Computed values

Task: estimate the RPBE//rev-vdW-DF2 result for the elementary step CHCCHCHCO* + * → CHCHCCH* + CO* on Pt(111) (remark: not checked against measurements).
Answer: surface reaction energy ΔE, each adsorbate in its own cell -0.43 eV

Q: What does DFT-HSE06 give for the V_O–F_O pair in zircon (ZrSiO4) (charge -2, spin 1/2, about Cs symmetry, nucleus: O with 1 Si at 1.62 Å and 2 Zr at 2.13 to 2.26 Å, 3.88 Å from the atom with the most spin, mean of 2 alike) (remark: the sign means little, as η is near 1)?
A: The nuclear quadrupole coupling constant of ¹⁷O is -2.56 MHz and the asymmetry parameter η is 0.96.

Task: estimate the harmonic transition-state theory on optB88-vdW//rev-vdW-DF2 result for the dissociation of Ru(acac)3* into Ru(acac)2* and acac* on Ru(10-15) with 8.9 preadsorbed H atoms per nm² (1.69 nm² cell, acac: acetylacetonate) (remark: the same calculation in rev-vdW-DF2 missed its lab check on clean surfaces' barriers; may be too fast, as any rise to the separated fragments isn't counted).
Answer: log10 of the forward rate constant in s⁻¹ at 200 °C 9.9, log10 of the forward rate constant in s⁻¹ at 300 °C 10.4, log10 of the forward rate constant in s⁻¹ at 400 °C 10.9 and log10(sr) at 300 °C, with sr the reactive sticking coefficient without blocking by the layer 0.0

Task: estimate the DFT-HSE06 result for a Ga DB (N_3 back-bonds) with added Cl, SiO2 on polar GaN, near-interface (0.6 Å deep in GaN, interface 1, Ga-face (0001) GaN/SiO2) (remark: one site in one model; the passivant doesn't stay bonded at the defect; the defect moves or rebonds away from this site; this method missed its lab check).
Answer: A_iso(69Ga) of the atom with the highest spin population, q = -1 3517.9 MHz

Task: estimate the CCSD(T)//ωB97X-D3(BJ) result for the gas-phase ion-pair formation e⁻ + AlF3(PMe3) → AlF2(PMe3)⁺ + F⁻ + e⁻ (remark: not checked against measurements).
Answer: 0 K thermochemical threshold energy 9.39 eV

Task: estimate the HSE06 on r2SCAN geometries result for a Zn atom (bonded to 4 O; 3.67 Å from the defect) at an O vacancy (charge 0; the missing O was bonded to 2 In and 2 Zn; nearest metals Zn at 1.8 Å, In at 2.2 Å, In at 2.2 Å, Zn at 2.4 Å and Zn at 3.1 Å) in amorphous indium-zinc oxide (1:3 In:Zn) (remark: such values missed their lab check; a learned potential made the glass; it may ionize in a larger cell).
Answer: ⁶⁷Zn quadrupolar coupling constant C_Q -20.3 MHz

Task: estimate the PBE0-D3(BJ)//ωB97X-D3(BJ) result for the gas-phase protolysis ReF6 + CH3CH(CH3)OH → Re(CH3CH(CH3)O)F5 + HF (remark: the same calculation in ωB97M-V missed its lab check on transition metals' reaction enthalpies; strong spin-orbit coupling is left out).
Answer: ΔH_rxn at 298 K -59.6 kJ/mol

Q: What does ωB97M-V//r2SCAN+rVV10 give for hydroxylated α-Al2O3(1-102) with 4.1 terminal OH and 4.1 bridging OH per nm², with CO adsorbed (molecularly adsorbed at 0.82 per nm²) (remark: not checked against measurements)?
A: The adsorption energy (negative if bound) is -0.72 eV.